Cs7Cu2Cl11 (P-1) | r2SCAN+rVV10 (remark: the magnetic order is undecided) | magnetic moment per atom: 0.10 Bohr magnetons per atom
La₂CdSe₄ (I-42d, No. 122) | r2SCAN+rVV10 | magnetic moment per atom: 0.00 Bohr magnetons per atom
Ag₆Ni₅O₈ (P2/m, No. 10) | r2SCAN (remark: the magnetic order is undecided) | magnetic moment per atom: 0.08 Bohr magnetons per atom
Ca₂Ru₃Rh₃B₄ (P6/mmm, No. 191) | PBEsol | magnetic moment per atom: 0.00 Bohr magnetons per atom